DFT results

With r2SCAN meta-GGA, we obtain for tetragonal CoRhIr6 (P4/mmm) a nearest neighbours (Co–Ir) of 2.68 Å, a nearest neighbours (Ir–Ir) of 2.68 Å and a nearest neighbours (Rh–Ir) of 2.70 Å.